First-principles data

glassy InGaZnO4, In atom (bonded to 6 O and 1 H; to 6 O without the defect; 2.08 Å from the defect) at an O vacancy holding one H (charge -1; as H on metal; the missing O was bonded to 2 In, 1 Ga and 1 Zn; nearest metals In at 1.6 Å, In at 2.0 Å, Zn at 2.2 Å, Ga at 3.3 Å and Ga at 3.4 Å) by LAK on r2SCAN geometries (remark: such values missed their lab check, which had only other elements; a learned potential made the glass; metals trap two of the electrons, and in HSE06 such forms are almost never as stable as charge +1) → ¹¹⁵In NQCC (C_Q) -144 MHz
breaking of the Si-N bond by H2F3⁻(aq) in SiN_x modeled as the cluster Si(NHSiH3)2F-NHSiH3, 3 additional explicit H₂O, etchant at 1 mol L⁻¹, associative reaction path by LC-ωPBE-D3(BJ)/SMD//B3LYP-D4 (remark: this method missed its lab check) → Gibbs free energy of TS3 (Si-N bond cleavage) relative to the separated reactants at 25 °C 22.4 kJ mol⁻¹, Gibbs free energy of the product complex relative to the separated reactants at 25 °C -52.9 kJ mol⁻¹
O_i defect in amorphous In-Ga-Zn oxide, cation ratio In:Ga:Zn = 1:3:6, at a site where it rests at charge 0 as a peroxide ion, with O bonded to Ga at 2.25 Å, In at 2.27 Å, and O bonded to Ga at 1.92 Å, Zn at 2.03 Å, Zn at 2.27 Å, Fermi level at the conduction band minimum, against ½O2 by DD-PBE0 (remark: a learned potential made the glass; not checked against measurements, and a related check on crystals missed; a single hole may be bound too weakly; one site in one model) → formation energy in charge state -1 -0.23 eV
hafnon (hafnium silicate), nitrogen substitutional on oxygen adjacent to hydrogen at an interstitial site, charge -1, spin 1/2, about C1 symmetry, nucleus: Hf with 8 O at 2.18 to 2.31 Å, with the most spin by HSE06 hybrid DFT (remark: hardly checked against measurements for such a metal; this charge is never the stable one; the orbital term is left out, and may be large; the isotropic part lacks core polarization) → ¹⁷⁷Hf HFC principal value Aii (lowest in magnitude) -111 MHz, ¹⁷⁷Hf A-tensor eigenvalue of intermediate magnitude -113 MHz, ¹⁷⁷Hf principal hyperfine coupling constant (largest in magnitude) -170 MHz
unsupported 5-cation-layer ZrO2 (101) slab cleaved from the tetragonal P42/nmc phase, Miller indices referred to a 3.6 × 3.6 × 5.2 Å cell, clean surface by PBEsol on r2SCAN+rVV10 geometries (remark: not checked against measurements) → surface formation energy (mean of both faces) 1.19 J/m2, ΔE vs. bulk monoclinic (P21/c) 416.7 meV per cation, parent-crystal ΔE vs. bulk monoclinic (P21/c) 78.7 meV per cation, abs(E_vac(top face) − E_vac(bottom face)) 0.00 eV
H2S adsorbed on a bare MgO(100) slab, undissociated, 0.71 molecules/nm² by r2SCAN+rVV10 (remark: not checked against measurements; at best metastable, as a reacted form is lower in r2SCAN+rVV10) → E_ads (negative for stable adsorption) -0.39 eV
amorphous In-Ga-Zn oxide (In:Ga:Zn = 4:2:3), O atom (bonded to 2 In, 1 Ga and 1 Zn; 3.22 Å from the defect) at interstitial H (charge +1; as a hydroxyl; nearest metals Zn at 2.3 Å, Zn at 2.4 Å, In at 2.7 Å, In at 2.8 Å and Ga at 2.9 Å) by LAK on r2SCAN geometries (remark: such values missed their lab check; a learned potential made the glass; the structure isn't a minimum in HSE06; includes a lasting rearrangement of the glass) → NQCC C_Q for ¹⁷O 1.80 MHz
CsCl-type NiAl(110) / CsCl-type RhAl(110) junction, bottom-up, ≤ 2% lattice strain, aligned close-packed directions by RPBE (remark: the same calculation in r2SCAN missed its lab check; an idealized interface) → Wad (RhAl on NiAl) 3.03 J/m2